First-principles data

formula, symmetry, functional, result
ordered Ta₀.₅Nb₁.₅PN, "Cm, no. 8", r²SCAN+rVV10, theoretical electronic band gap 0.00 eV
Rb2BiSbO4, C2, PBEsol, theoretical smallest direct gap 1.965 eV